single Ga_Al defect 2.9 Å beneath the Al-terminated NiAl(100) surface
functional: rev-vdW-DF2
remark: this method missed its lab check on pure metals
E_seg (vs. equivalent site 5.7 Å deep, negative when this site is preferred): 0.00 eV

AlNi₃ (Pm3̄m, #221), nickel atoms randomly occupying aluminum lattice sites, defect site fraction 5.8/100 overall, 23% on Al sites, spin-polarized with FM initial guess
functional: PBEsol
rms displacement u_rms of atoms from their lattice sites: 0.02 Å
largest eigenvalue of the strain tensor relative to the volume-matched perfect crystal, in any cell, accurate to within 2 points: 0.0 %

a bilayer of GaSe-type GaInS2 (S-In-Ga-S from the bottom) on SnS2 midway between AbC AccA and AbC BaaB stacking, sites lettered from the bottom, anions in capitals, strained to a common lattice
functional: HSE06-D3(BJ) on r2SCAN+rVV10 geometries
remark: not checked against measurements
potential step ΔV (upper minus lower vacuum): 447.3 mV

rhombohedral LaAlO3 (R-3c), vacancy of La, net spin 3 μB at charge 0 and 2 μB at charge -1
functional: HISS
remark: the spin is unsure; from an extrapolated curve; such values missed their lab check
E(q = 0, R_eq of q = -1) − E(q = 0, R_eq of q = 0): 1.34 eV
Huang–Rhys S of the final charge state 0 after a vertical transition at the geometry of charge state -1: 39

α-cristobalite SiO₂(101) with a single-silanol density of 4.9 nm⁻², band of the Si-O stretch of OH bonded to Si (mixed with the motion of the slab's own bonds; the higher in wavenumber of 2 such; one mode per cell) at the reacting site before the step O-HfCl3* + O → O-HfOCl2* + Cl (earlier: HfCl4 binds at O-H and loses Cl as HCl), computational cell 1.6 nm² in area
functional: rev-vdW-DF2
remark: such values missed their lab check in r2SCAN+rVV10
vibrational frequency in the harmonic approximation: 966 cm⁻¹

gaseous MoF5(NiPr2), name: (diisopropylamido)pentafluoromolybdenum
functional: ωB97X-D3(BJ)
distance from the Mo centre to the nearest ligand F atom: 1.842 Å
longest Mo–F distance from the central atom to a ligand: 1.868 Å
d(Mo–N): 1.890 Å
F-Mo-F bond angle (min.): 86 degrees
max. bond angle F-Mo-F: 176 degrees
smallest F–Mo–N bond angle: 88 degrees

bare Rh(111), Si atom (in C3H9Si; bonded to 3 C, and to Rh of the surface) of the adsorbed product of the step SiMe3(NMe2) → SiMe3* + NMe2*, coverage 1.01 per nm²
functional: r2SCAN ΔSCF on r2SCAN+rVV10 geometries
remark: its lab check passed, but had no case like this; the product may have lower forms
BE(Si 2p3/2) relative to the Fermi edge with single-line experimental calibration: 99.05 eV

bare Ge(100) with asymmetric dimers in a p(2×2) arrangement, reaction Ti(OiPr)4 → Ti(OiPr)3* + OiPr* (dissociative adsorption), slab model with a 1.28 nm² lateral cell
functional: r2SCAN+rVV10
remark: crowded by its periodic images
ZPE correction to the activation barrier, relative to the adsorbed state: 0.00 eV
ZPE contribution to the saddle-point energy relative to the separated reactants: 0.01 eV

bare m-ZrO₂(001) surface, ordered monolayer of the amine C10H6F17N (R-NH2 → RNH2*, R = 1H,1H,2H,2H-perfluorodecyl), grafting density 3.73 molecules/nm², 1 per simulation cell
functional: rev-vdW-DF2
remark: this kind of calculation missed its lab check; such tilts were far too large
polar angle of the tail axis measured from the substrate normal: 8 degrees

gaseous Cr(CO)4(PF3), name: tetracarbonyl(trifluorophosphine)chromium
functional: G0W0@ωB97X-D3(BJ)//ωB97X-D3(BJ)
remark: not checked against measurements
IE of occupied level 19, numbered from the top with degenerate levels merged: 34.1 eV
IE of occupied level 20, numbered from the top with degenerate levels merged: 34.9 eV
IE of occupied level 21, numbered from the top with degenerate levels merged: 38.4 eV
IE of occupied level 22, numbered from the top with degenerate levels merged: 39.9 eV

wet-etch step in which HCl in water breaks the Al-P bond of the AlP cluster model AlCl₂(H₂O)-PH₂, route starting with metal binding of the new group, in 1 M pre-associated etchant with 3 extra explicit solvent waters
functional: ωB97M-V/C-PCM//B3LYP-D4
remark: this method missed its lab check; includes the metal's uptake of water; the metal may hold too few waters
ΔG of the reactant complex vs. separated reactants (25 °C): 1.6 kJ mol⁻¹
Gibbs free energy of the first transition state (H transfer) relative to the separated reactants at 25 °C: 16.4 kJ mol⁻¹
first-intermediate Gibbs energy relative to separated reactants, bond unbroken and no new group apart from water on the metal at 25 °C: -117.0 kJ mol⁻¹
ΔG‡(TS2) with respect to the separated reactants for Al–Cl bond formation at 25 °C: -62.8 kJ mol⁻¹
G_rel of intermediate 2 after coordination of a new non-water ligand to the metal and before bond cleavage (25 °C, reference: separated reactants): -100.7 kJ mol⁻¹
free energy of the third transition state (Al-P bond breaking) with respect to the isolated reactants at 25 °C: -95.0 kJ mol⁻¹

amorphous InGaZnO_x (In/Ga/Zn molar ratio 4/2/3), In atom (bonded to 5 O; to 6 O without the defect; 2.58 Å from the defect) at an O vacancy holding one H (charge -1; as H on metal; the missing O was bonded to 1 In, 1 Ga and 2 Zn; nearest metals Zn at 1.6 Å, Ga at 1.7 Å, Zn at 2.0 Å, In at 2.6 Å and Zn at 3.2 Å)
functional: r2SCAN
remark: not checked against measurements; a learned potential made the glass; it may ionize in a larger cell; metals trap two of the electrons, and in HSE06 such forms are almost never as stable as charge +1; without the cell's charged background, about 0.2 eV higher per unit of positive charge; with the core hole its sign may differ
initial-state In 1s binding energy relative to the average for indium in the defect-free film: 0.04 eV
In 1s binding energy shift in the initial-state approximation, relative to the same atom without the defect: 0.11 eV

rock-salt MgO, defect pair of a substitutional lithium impurity at the magnesium site and a substitutional nitrogen impurity at the oxygen site, charge +1, spin 1/2, about C1 symmetry, nucleus: O with 5 Mg at 2.02 to 2.07 Å and 1 Li at 2.30 Å, 2.73 Å from the atom with the most spin
functional: r2SCAN on HSE06 geometries
remark: this charge is never the stable one
oxygen-17 quadrupole coupling constant (QCC): 1.07 MHz
spin-up minus spin-down electron count in the atom's Voronoi cell: 0.029 electrons

amorphous InGaZnO_x (In/Ga/Zn molar ratio 4/1/1), O atom (neighbours Ga at 1.96 Å (which has 5 O), In at 2.19 Å (6 O), In at 2.19 Å (5 O), In at 2.32 Å (7 O); 3.99 Å from the defect) at an O vacancy with one H 2.6 Å away (charge -1; as H on metal; the missing O was bonded to 3 In and 1 Zn; the metals nearest to the vacant site are Ga at 1.7 Å, In at 1.7 Å, In at 2.5 Å, In at 2.9 Å and Zn at 3.2 Å)
functional: LAK ΔSCF on r2SCAN geometries
remark: not checked against measurements; a learned potential made the glass; metals trap two of the electrons, and in HSE06 such forms are almost never as stable as charge +1; without the cell's charged background, about 0.2 eV higher per unit of positive charge
O 1s core-level binding energy shift relative to the O average in the defect-free film: -0.46 eV

Si–O bond cleavage in SiF₃-OSiH₃ (a cluster model of SiO₂) by F⁻ in aqueous solution, extra explicit waters: 3, etchant: 1 M, mechanism: associative, path: alternative to the lowest found
functional: r2SCAN-D4/SMD//B3LYP-D4
remark: this method missed its lab check; rough, as a constrained structure stands in for a saddle
activation free energy at 25 °C (largest rise from the reactants or any earlier minimum): 38.1 kJ mol⁻¹

A-La₂O₃, substitutional cobalt impurity at the lanthanum site, charge -1, spin 3/2, about C3v symmetry, nucleus: Co with 4 O at 2.00 to 2.08 Å, part of the defect and with the most spin
functional: HSE06
remark: transition-metal guests' couplings missed their lab check; the orbital term is left out, and may be large
principal component of A(⁵⁹Co) with the smallest absolute value: -73.0 MHz
intermediate-magnitude principal value of the ⁵⁹Co hyperfine tensor: -73.0 MHz
⁵⁹Co principal hyperfine coupling constant of largest magnitude: -206 MHz
core-polarization contribution to the isotropic hyperfine coupling of ⁵⁹Co: -228 MHz

gaseous OsCl3, name: osmium trichloride
functional: G0W0@ωB97X-D3(BJ)//ωB97X-D3(BJ)
remark: not checked against measurements
IE of occupied level 7, numbered from the top with degenerate levels merged: 12.2 eV
IE of occupied level 8, numbered from the top with degenerate levels merged: 12.2 eV
IE of occupied level 9, numbered from the top with degenerate levels merged: 12.4 eV
IE of occupied level 10, numbered from the top with degenerate levels merged: 12.8 eV
IE of occupied level 11, numbered from the top with degenerate levels merged: 13.0 eV
IE of occupied level 12, numbered from the top with degenerate levels merged: 13.3 eV

silicon (100) surface (2×1) whose dimers each carry one hydrogen atom and one OH group, with all the groups on the same side of the row, F atom (in a molecule with no bond to the surface; bonded to H; accepting an H bond from O, donating an H bond to O) of intact adsorbed HF, surface coverage 0.85 nm⁻²
functional: HSE06 ΔSCF on r2SCAN+rVV10 geometries
remark: not checked against measurements; the surface is metastable, as it has a lower form
F 1s XPS chemical shift referenced to the F atom bonded to H in the free HF molecule: -3.44 eV

monoclinic HfO₂ (P2₁/c, #14), defect pair of a substitutional zirconium impurity at the hafnium site and an interstitial nitrogen atom, charge +1, atom: N with 2 O at 1.46 to 1.51 Å, 1 Zr at 2.16 Å and 1 Hf at 2.45 Å, part of the defect
functional: r2SCAN
ground-state Bader charge of N: -0.15 e

amorphous In-Ga-Zn oxide (In:Ga:Zn = 1:1:4), Zn atom (bonded to 3 O and 1 H; to 4 O without the defect; 1.81 Å from the defect) (the lower in coupling of 2 such) at an O vacancy holding one H (charge +1; as H on metal; the missing O was bonded to 1 In and 3 Zn; nearest metals Zn at 1.8 Å, Zn at 1.8 Å, Zn at 2.0 Å, In at 2.4 Å and Ga at 3.6 Å)
functional: HSE06 on r2SCAN geometries
remark: such values missed their lab check; a learned potential made the glass
C_Q (e²qQ/h) of ⁶⁷Zn: -35.3 MHz

gaseous Pt(OH)(acac), name: (acetylacetonato)(hydroxo)platinum
functional: binary-encounter-Bethe (BEB) theory on G0W0 levels//ωB97X-D3(BJ)
remark: not checked against measurements
total cross section for ionization by electron impact at 70 eV: 25.2 Å²
total cross section for ionization by electron impact at 100 eV: 24.9 Å²
total cross section for ionization by electron impact at 200 eV: 20.3 Å²
total cross section for ionization by electron impact at 500 eV: 12.3 Å²
total cross section for ionization by electron impact at 1000 eV: 7.51 Å²

α-Al₂O₃, defect pair of a substitutional hafnium impurity at the aluminum site and an aluminum-site vacancy, charge -3, spin 1/2, about C1 symmetry, nucleus: Hf with 6 O at 1.91 to 2.26 Å, part of the defect and with the most spin
functional: DD-PBE0 on HSE06 geometries
spin-up minus spin-down electron count in the atom's Voronoi cell: 0.676 electrons

gaseous Cr(C2Me2)(CO)4⁻, anion of: (2-butyne)tetracarbonylchromium
functional: ωB97M-V//ωB97X-D3(BJ)
spin degeneracy of the electronic ground state: 2

InGaZnO₄ in the amorphous state, O vacancy (charge +1; the missing O was bonded to 2 In, 1 Ga and 1 Zn; nearest metals Zn at 2.2 Å, In at 2.2 Å, In at 2.4 Å, Ga at 2.8 Å and Zn at 3.2 Å)
functional: HSE06
remark: not checked against measurements; a learned potential made the glass; it may ionize in a larger cell
energy measured from the midpoint of the two neighbouring charge states' energies (never thermodynamically stable if positive): 1.41 eV

Co diffusion along the Σ13 (320)[001] symmetric tilt grain boundary in fcc Cu
functional: r2SCAN
remark: this method missed its lab check
Arrhenius activation energy for diffusion along [001], including any point-defect formation term: 0.81 eV

AlI₃ on the Al/Co-terminated (110) surface of CoAl at an initial CH₂CHCH₂ coverage of 3.3 nm⁻², slab area 0.91 × 10⁻¹⁴ cm² per cell
functional: rev-vdW-DF2
q_Bader(ads): -0.05 e
adsorption-induced work function shift Δφ: 1.08 eV
upper end of the adsorbate's harmonic vibrational spectrum: 320 cm⁻¹

HfO2/SiO2 on Si0.75Ge0.25(001) strained to Si, O atom (bonded to 2 Si at 1.62 Å with an angle of 148°; 3.3 Å from the defect's centre; 2.5 Å into the amorphous SiO2 from the Si0.75Ge0.25/SiO2 interface at the channel's upper face) at a Si dangling bond (backed by one Ge, one O and one Si) with added NH2 (charge 0; 0.3 Å into the amorphous SiO2 from the Si0.75Ge0.25/SiO2 interface at the channel's upper face) in a stack
functional: r2SCAN ΔSCF on HSE06 geometries
remark: atoms' shifts narrowly missed their lab check; one small model of the interface; the alloy is an ordered stand-in
ΔBE (O 1s, same atom, with defect minus without): 0.09 eV

pristine W(110), C atom (bonded to 3 H and Si; one of 3 alike) of intact adsorbed trimethyl(pyrrolidino)silane, surface coverage 0.88 nm⁻²
functional: RPBE ΔSCF on r2SCAN+rVV10 geometries
remark: not checked against measurements
core-level C 1s binding-energy shift (relative to C bonded to 3 H and Si in gaseous SiMe3(NC4H8), after adding the adsorbate-free surface's work function): -0.61 eV

protonolysis intermediate (MoO(NH₂)₃Cl + NH₃ → MoO(NH₂)₄ + HCl, gas phase), singlet, whose only reacting bonds are the old H-N and the new Mo-N, off the path
functional: r2SCAN-D4//ωB97X-D3(BJ)
remark: not checked against measurements
enthalpy change from the free reactants at 298 K: 18.6 kJ mol⁻¹

heavily O-doped GaAlAs₂ (P-4m2) with 1.56% substitution on the As sublattice (3.4×10²⁰ cm⁻³), ordered alloy, periodic array of neutral dopants, at the undoped r2SCAN lattice, site symmetry mm2
functional: r2SCAN
remark: not checked against measurements; another form is close in energy, and other methods may prefer it
mean linear strain ε_lin if the fixed-cell constraint were released: -0.113 %
stress-free strain along c: 0.168 %
linear strain transverse to c on releasing the cell constraint: -0.253 %
lattice strain Δa/a_0 normalised by the number of dopant atoms per unit volume: -3.31 Å3
calculated strain-only band gap change ΔE_g on doping: 0.003 eV

O vacancy with 2 N in place of 2 O beside it near the interface of amorphous Al₂O₃ on amorphous InGaZnO₄, distance from interface 2 into the amorphous Al₂O₃: 0.4 Å
functional: TASK
remark: one site in one model; involves a charge at which two N have bonded as N2 or its anion; includes a wider rearrangement of the stack; an unsure charge correction; the same calculation in HSE06 missed its lab check
ε(+6/+5) − E_VBM, a-InGaZnO₄: 1.25 eV
ε(+5/+3) − E_VBM, a-InGaZnO₄: 1.36 eV

amorphous InGaZnO_x (In/Ga/Zn molar ratio 3/2/1), O atom (bonded to 2 In and 1 Ga; 3.02 Å from the defect) at an O vacancy holding one H (charge +1; as H on metal; the missing O was bonded to 2 In, 1 Ga and 1 Zn; nearest metals Ga at 1.9 Å, Zn at 2.1 Å, In at 2.3 Å, In at 2.7 Å and In at 3.2 Å)
functional: LAK on r2SCAN geometries
remark: such values missed their lab check; a learned potential made the glass
¹⁷O quadrupolar coupling constant C_Q: 2.76 MHz